crystal & symmetry & theory & result \\
\hline
ZrTi2 & Cmcm & r2SCAN & minimum Ti–Ti interatomic distance 2.88 angstrom; minimum Zr–Ti interatomic distance 2.97 angstrom \\
Ti4Ir3Zn & Fmmm & r2SCAN & absolute value of the nuclear quadrupole coupling constant of zinc 6.37 MHz; highest nuclear quadrupole resonance frequency of zinc 1.78 MHz \\
PdGe$_{4}$ & P4/nbm & r2SCAN+rVV10 & Im ε$_{inter}$ at ħω = 0.5 eV 103; Im ε$_{inter}$ at ħω = 0.75 eV 74; Im ε$_{inter}$ at ħω = 1 eV 58; Im ε$_{inter}$ at ħω = 1.25 eV 51; Im ε$_{inter}$ at ħω = 1.5 eV 40; Im ε$_{inter}$ at ħω = 2 eV 30 \\
FrGa$_{3}$ & I-4m2 & r2SCAN & Ga 4s electron count per atom (filled states) 1.1; Ga 4s-band center vs. VBM (occupied states) -5.96 eV; Ga 4p electron count per atom (filled states) 2.1; Ga 4p-band center vs. VBM (occupied states) -2.94 eV \\